{"compound": "V2MoAl", "space_group": "P42/mmc", "method": "optB88-vdW", "remark": "doubtful: it includes the strain energy of another functional's geometry", "formation energy from the elements [eV per atom]": -0.16}
{"compound": "FeRh2Pt (100) surface", "space_group": "I-4m2, tetragonal", "system": "d_slab = 5.7 Å", "method": "PBEsol", "work function [eV]": 5.05}
{"compound": "Ta2Mo", "space_group": "I4/mmm", "system": "neutral H interstitial, 27-atom cell, Ta-rich", "method": "OFR2", "remark": "doubtful: it includes the strain energy of another functional's geometry", "ΔE_f [eV]": -0.38}
{"compound": "Pt2CuAl", "space_group": "P4/mmm", "system": "Mn substituting for Cu, 12.5% Mn", "method": "PBEsol+DMFT", "max. long-lived d moment (PM state) [μ_B]": 3.746, "largest instantaneous d-shell moment m_inst [μ_B]": 3.875}
{"compound": "SrGa2Al", "space_group": "Pnma, orthorhombic", "method": "PET-MAD-S 1.6 (machine-learned potential)", "Voigt–Reuss–Hill shear modulus [GPa]": 38.95, "modulus of elasticity (Hill average) [GPa]": 93.15, "Poisson's ratio ν_H in the Hill approximation": 0.196, "v_L (polycrystal) [km/s]": 4.714, "isotropic aggregate V_S [km/s]": 2.899, "Debye temperature (elastic) [K]": 336.1}
{"compound": "AgZn4", "space_group": "C2/m, monoclinic", "method": "r2SCAN", "min. internuclear distance [Å]": 2.675}
{"compound": "YFeAl4", "space_group": "Pmma", "system": "(001) surface, 6.7 Å film", "method": "r2SCAN", "DOS within ~0.2 eV of E_F [states/eV per atom]": 0.757}
{"compound": "BaBr2F8", "space_group": "I-4", "system": "neutral F vacancy (site 1 of 4), 44-atom cell, from the pure elements", "method": "r2SCAN", "ΔE_f [eV]": 2.29}
{"compound": "Ge3Si5", "space_group": "I-42m, tetragonal", "method": "GFN1-xTB (tight binding)", "mean atomic volume [Å3/atom]": 22.8}
{"compound": "Ta2SnO6", "space_group": "C2/c", "system": "Ga substituting for Sn, 1 in 4", "method": "LMBJ", "net magnetic moment of the simulation cell (spin only) [μ_B]": 1, "largest single-site spin moment (m_max) [μ_B]": 0.466}
{"compound": "TaNb3Co8", "space_group": "P3m1", "system": "neutral Co-on-Nb antisite (next to 12 Co, 3 Nb and 1 Ta), 36-atom cell, from the pure elements", "method": "MS-PBEl", "remark": "doubtful: it includes the strain energy of another functional's geometry", "ΔE_f [eV]": -0.15}
{"compound": "TiTaV2Ge2", "space_group": "P4mm", "system": "Sc substituting for Ta, 1 in 4", "method": "r2SCAN+SOC", "DOS within ~0.4 eV of E_F [states/eV per atom]": 0.475}
{"compound": "kotulskite (PdTe)", "space_group": "P63/mmc", "system": "Mg substituting for Pd, 1 in 16", "method": "vdW-DF3-opt1", "DOS within ~0.4 eV of E_F [states/eV per atom]": 0.519}
{"compound": "Pb4CdS5", "space_group": "I4/m", "system": "(001) surface, 5.9 Å film", "method": "TM", "remark": "doubtful: it includes the strain energy of another functional's geometry", "surface energy γ [J m⁻²]": 0.23}
{"compound": "YC", "space_group": "C2/m", "method": "optB88-vdW", "DOS within ~0.4 eV of E_F [states/eV per atom]": 0.548}
{"compound": "TiTaNiAu (110) surface", "space_group": "P4mm, tetragonal", "system": "d_slab = 9.0 Å", "method": "r2SCAN+rVV10", "work function [eV]": 4.64}